Q: What does DFT-PBEsol give for a F_O center (site 1 of 2) in Al₂FeLaO₆ in R3 (4.17% F) (remark: not the ground state)?
A: The total spin moment per cell is 19 μ_B and the maximum spin magnetic moment on a single atom is 3.812 μ_B.

Q: What does TM give for a neutral v_Be center (site 1 of 3) in Be₃CdS₇Zn₃ in R3m (42-atom cell) (remark: doubtful: the moment doesn't fit the electron count, so bands are partly filled on this k-mesh)?
A: The total spin moment per cell is 1.743 μ_B and the maximum spin magnetic moment on a single atom is 0.228 μ_B.